DFT results

Task: estimate the LDA (VWN) result for cubic LiCu2Ge (Fm-3m, cubic).
Answer: density of states N(E) averaged over approximately EF ± 0.2 eV 0.232 states/eV per atom and mean carrier speed at the Fermi energy 10.79 10⁵ m/s

Q: What does GGA-PBEsol give for tetragonal NiRhAl2 (P4/mmm, tetragonal) (at the lattice parameters of TiRhAl2)?
A: The density of states N(E) averaged over approximately EF ± 0.2 eV is 0.370 states/eV per atom, the mean carrier speed at the Fermi energy is 7.198 10⁵ m/s, the maximum site-projected spin moment is 0.000 Bohr magnetons, the isotropically averaged Drude plasma energy is 6.205 eV, the basal-plane Drude plasma energy ħω_p is 5.060 eV and the c-axis unscreened plasma energy is 8.018 eV.

Task: estimate the GGA-PBE result for tetragonal AlCu (P4/nmm, tetragonal).
Answer: density of states N(E) averaged over approximately EF ± 0.2 eV 0.248 states/eV per atom and mean carrier speed at the Fermi energy 9.024 10⁵ m/s

Q: What does GGA-PBEsol give for alpha-WC (at 7.5 gigapascals)?
A: The density of states N(E) averaged over approximately EF ± 0.2 eV is 0.144 states/eV per atom, the isotropically averaged Drude plasma energy is 3.391 eV, the basal-plane Drude plasma energy ħω_p is 3.428 eV, the c-axis unscreened plasma energy is 3.316 eV, the direction-averaged ρλ is 24.22 10⁻¹⁶ Ω m² and the basal-plane ρλ is 22.99 10⁻¹⁶ Ω m².

Task: estimate the AM05 result for beta-CoAl.
Answer: density of states N(E) averaged over approximately EF ± 0.2 eV 0.404 states/eV per atom and mean carrier speed at the Fermi energy 2.961 10⁵ m/s

Task: estimate the r²SCAN result for hexagonal YZnSn (P63/mmc, hexagonal).
Answer: density of states N(E) averaged over approximately EF ± 0.2 eV 0.436 states/eV per atom

Q: What does r²SCAN give for hexagonal LaCu2 (P6/mmm, hexagonal) (uniaxial strain ε = +0.8% along [0001])?
A: The density of states N(E) averaged over approximately EF ± 0.2 eV is 0.585 states/eV per atom, the mean carrier speed at the Fermi energy is 5.683 10⁵ m/s, the isotropically averaged Drude plasma energy is 5.227 eV, the basal-plane Drude plasma energy ħω_p is 5.609 eV, the c-axis unscreened plasma energy is 4.362 eV and the direction-averaged ρλ is 11.42 10⁻¹⁶ Ω m².

Task: estimate the DFT-LDA result for AlB2-type TiB2 (P6/mmm) (at 5 GPa).
Answer: density of states N(E) averaged over approximately EF ± 0.2 eV 0.121 states/eV per atom

Task: estimate the GGA-PBEsol result for V2CN (P3m1) (on the lattice of Nb2CN).
Answer: density of states N(E) averaged over approximately EF ± 0.2 eV 1.074 states/eV per atom, mean carrier speed at the Fermi energy 1.884 10⁵ m/s, isotropically averaged Drude plasma energy 3.242 eV and direction-averaged ρλ 11.34 10⁻¹⁶ Ω m²

Task: estimate the AM05 result for cubic RuPtAgTi (F-43m, cubic).
Answer: density of states N(E) averaged over approximately EF ± 0.2 eV 1.050 states/eV per atom and mean carrier speed at the Fermi energy 2.396 10⁵ m/s

Q: What does PBE+D3 give for hexagonal close-packed Mg (+1.5% isotropic strain within the (0001) plane)?
A: The density of states N(E) averaged over approximately EF ± 0.2 eV is 0.425 states/eV per atom, the mean carrier speed at the Fermi energy is 9.222 10⁵ m/s, the isotropically averaged Drude plasma energy is 7.676 eV, the basal-plane Drude plasma energy ħω_p is 7.585 eV, the c-axis unscreened plasma energy is 7.856 eV and the direction-averaged ρλ is 9.551 10⁻¹⁶ Ω m².

Task: estimate the GGA-PBEsol result for tetragonal YRu2P2 (I4/mmm, tetragonal) (at the lattice parameters of YRu2Ge2).
Answer: density of states N(E) averaged over approximately EF ± 0.2 eV 0.402 states/eV per atom

Task: estimate the GGA-PBEsol result for CaZn2Sb2 (P-3m1) (at 0.5 GPa).
Answer: density of states N(E) averaged over approximately EF ± 0.2 eV 0.047 states/eV per atom

Q: What does LAK give for tetragonal TaAl2 (I4/mmm, tetragonal)?
A: The density of states N(E) averaged over approximately EF ± 0.2 eV is 0.680 states/eV per atom and the mean carrier speed at the Fermi energy is 5.239 10⁵ m/s.

Q: What does vdW-DF-C09 give for hcp Tl?
A: The density of states N(E) averaged over approximately EF ± 0.2 eV is 0.413 states/eV per atom and the mean carrier speed at the Fermi energy is 11.45 10⁵ m/s.

Task: estimate the WC result for rhombohedral MoSiC2 (R3m, rhombohedral).
Answer: density of states N(E) averaged over approximately EF ± 0.2 eV 0.390 states/eV per atom and mean carrier speed at the Fermi energy 3.086 10⁵ m/s